{"compound": "Sc3Zn8", "space_group": "Immm", "method": "r2SCAN", "ε″ (interband, 3 eV)": 14, "ε″ (interband, 5 eV)": 8.8}
{"compound": "trigonal BaRuIrO6", "space_group": "P312", "method": "r2SCAN", "compression modulus [GPa]": 98}
{"compound": "triclinic C28H28N4O2S2", "space_group": "P-1", "method": "r2SCAN+rVV10", "2p orbital population per N atom (occupied states)": 3.6, "occupied N 2p band center relative to the valence band maximum [eV]": -4.97, "3p orbital population per S atom (occupied states)": 4.4, "occupied S 3p band center relative to the valence band maximum [eV]": -1.13}
{"compound": "tetragonal Rb2TlTaSe4", "space_group": "I-42m", "method": "r2SCAN+rVV10", "energy separation between the two highest valence bands [eV]": 0.12}
{"compound": "La2Rh3Sb2", "space_group": "I213", "method": "r2SCAN", "density of states at the Fermi level [per eV per atom]": 0.42}
{"compound": "Sr4RuO6", "space_group": "R-3c", "method": "r2SCAN", "shear modulus μ [GPa]": 55.8, "Young modulus [GPa]": 142, "Poisson's ratio": 0.28, "D_calc [g/cm3]": 5.59, "bulk modulus B [GPa]": 105, "elastic anisotropy index Aᵁ": 0.20}
{"compound": "tetragonal LaFe2GeSi", "space_group": "I4mm", "method": "r2SCAN", "⟨μ_spin(Fe)⟩ including induced moments [μ_B]": 2.61}
{"compound": "hexagonal BaPd6In4", "space_group": "P-6m2", "method": "r2SCAN", "Fermi-level DOS projected onto Ba 5d orbitals (per eV per Ba atom)": 0.54, "Fermi-level DOS projected onto Pd 4d orbitals (per eV per Pd atom)": 0.23, "Fermi-level DOS projected onto In 5s orbitals (per eV per In atom)": 0.072, "Fermi-level DOS projected onto In 5p orbitals (per eV per In atom)": 0.46}
{"compound": "Ni3Cu4Zn2", "space_group": "C2/m", "method": "r2SCAN", "zinc electric field gradient (V_zz) [×10²¹ V/m²]": 1.41, "electric field gradient asymmetry η at the zinc nucleus": 0.34, "unsigned quadrupole coupling constant (QCC) of Zn [MHz]": 4.15, "highest-frequency Zn NQR line [MHz]": 1.22}
{"compound": "rhombohedral AgIrTe2", "space_group": "R-3m", "method": "r2SCAN+rVV10", "computed bandgap energy [eV]": 0.3}
{"compound": "monoclinic Nb2Pd5Pt5", "space_group": "C2/m", "method": "r2SCAN", "CIE 1976 lightness": 84, "redness (a*)": 0.00, "CIELAB b*": -2, "chroma in the CIE L*a*b* colour space": 2}
{"compound": "trigonal NaGaP2Se6", "space_group": "P-31c", "method": "r2SCAN+rVV10 shifted to the HSE06 gap", "computed offset of the absorption onset above the band gap [eV]": 0.37, "photon energy hν at the 10 per micron onset of direct absorption [eV]": 2.83, "optical absorption coefficient for vertical transitions at a wavelength of 589 nm [per μm]": 0.11, "limiting efficiency of a 0.5-micrometre-thick solar cell based on the direct absorption spectrum [%]": 14.2}
{"compound": "tetragonal ScAu6Si2", "space_group": "P4/mmm", "method": "r2SCAN", "compression modulus [GPa]": 136}
{"compound": "Zr3Ta2C5", "space_group": "R-3m", "method": "r2SCAN", "shear modulus μ [GPa]": 204, "Young modulus [GPa]": 490, "Poisson's ratio": 0.20, "D_calc [g/cm3]": 9.47, "bulk modulus B [GPa]": 273, "elastic anisotropy index Aᵁ": 0.05}
{"compound": "monoclinic Ba2AgBi2", "space_group": "C2/m", "method": "r2SCAN+rVV10", "nearest-neighbour Ag–Bi distance [Å]": 2.81, "nearest-neighbour Ba–Bi distance [Å]": 3.53}
{"compound": "tetragonal Sr2Au4Ge3Sb", "space_group": "P-4m2", "method": "r2SCAN", "5s orbital population per Sb atom (occupied states)": 1.8, "occupied Sb 5s band center relative to the Fermi level [eV]": -9.60, "5p orbital population per Sb atom (occupied states)": 3.7, "occupied Sb 5p band center relative to the Fermi level [eV]": -3.60}
{"compound": "monoclinic TlHgPS4", "space_group": "P2_1/m", "method": "r2SCAN+rVV10 shifted to the HSE06 gap", "refractive index n at 47° from [100] (λ = 589 nm)": 2.66, "refractive index along the b axis at 589 nm": 2.74, "refractive index (589 nm, 30° from c)": 2.90}
{"compound": "orthorhombic CrTaO5", "space_group": "Pnma", "method": "r2SCAN+U", "volume [Å³ per atom]": 16}
{"compound": "Cs4Pa3US12", "space_group": "Im-3m", "method": "HSE06", "computed bandgap energy [eV]": 1.8}
{"compound": "orthorhombic BaCaZn2", "space_group": "Pmc2_1", "method": "r2SCAN", "barium electric field gradient (V_zz) [×10²¹ V/m²]": -9.86, "electric field gradient asymmetry η at the barium nucleus": 0.05, "unsigned quadrupole coupling constant (QCC) of Ba [MHz]": 56.3, "highest-frequency Ba NQR line [MHz]": 28.1, "calcium electric field gradient (V_zz) [×10²¹ V/m²]": -3.02, "electric field gradient asymmetry η at the calcium nucleus": 0.99}
{"compound": "orthorhombic ScZr2Ru", "space_group": "Imm2", "method": "r2SCAN", "volume [Å³ per atom]": 20}
{"compound": "orthorhombic V2Pd8Cu", "space_group": "Immm", "method": "r2SCAN", "resistivity × MFP, worst axis [×10⁻¹⁶ Ω m²]": 41.2}
{"compound": "tetragonal SrZn2GaSn", "space_group": "I4mm", "method": "r2SCAN", "unsigned quadrupole coupling constant (QCC) of Zn [MHz]": 8.74, "highest-frequency Zn NQR line [MHz]": 2.52, "gallium electric field gradient (V_zz) [×10²¹ V/m²]": 2.46, "electric field gradient asymmetry η at the gallium nucleus": 0.00, "unsigned quadrupole coupling constant (QCC) of Ga [MHz]": 10.2, "highest-frequency Ga NQR line [MHz]": 5.09}
{"compound": "tetragonal Co3NiRh4", "space_group": "I4/mmm", "method": "r2SCAN", "Bader volume averaged over Co sites [Å3]": 10.4, "Bader volume averaged over Ni sites [Å3]": 10.6, "Bader volume averaged over Rh sites [Å3]": 14.9}
{"compound": "FrNb(AsO4)2", "space_group": "C2/m", "method": "r2SCAN", "electron effective mass m_e* along the b direction [m₀]": 0.68, "a-axis electron effective mass [m₀]": 1.1}
{"compound": "Na2IrTeO6", "space_group": "R3", "method": "r2SCAN", "VB effective density of states at room temperature [cm^-3]": 7.8e+20, "energy offset ΔE to the next same-spin valence band [eV]": 0.01, "energy separation between the spin-up and spin-down valence-band maxima [eV]": 0.20}
{"compound": "orthorhombic CeCmPo6", "space_group": "Amm2", "method": "r2SCAN+rVV10", "Fermi-level DOS including spin-orbit effects [per eV per atom]": 0.32}
{"compound": "Tl4PaU3S12", "space_group": "Im-3m", "method": "r2SCAN+rVV10", "ΔE_hull [meV atom⁻¹]": 51, "cohesive energy of the solid [eV atom⁻¹]": 4.80, "D_calc [g/cm3]": 6.42, "E_form (SOC) [eV atom⁻¹]": -1.214}
{"compound": "orthorhombic Co3Zn5", "space_group": "Cmmm", "method": "r2SCAN", "formation energy [eV atom⁻¹]": 0.0}
{"compound": "Sr2CrO4", "space_group": "P21/c", "method": "r2SCAN+U", "magnetization M [μB/atom]": 0.0}
{"compound": "Zn2Mn(AsO4)2", "space_group": "P-1", "method": "r2SCAN+U", "unsigned quadrupole coupling constant (QCC) of Mn [MHz]": 106, "highest-frequency Mn NQR line [MHz]": 31.0, "arsenic electric field gradient (V_zz) [×10²¹ V/m²]": -3.85, "electric field gradient asymmetry η at the arsenic nucleus": 0.55, "unsigned quadrupole coupling constant (QCC) of As [MHz]": 28.9, "highest-frequency As NQR line [MHz]": 15.2}
{"compound": "hexagonal Sr2Ga3Si", "space_group": "P-6m2", "method": "r2SCAN", "Bader volume averaged over Sr sites [Å3]": 20.5, "Bader volume averaged over Ga sites [Å3]": 26.2, "Bader volume averaged over Si sites [Å3]": 29.1}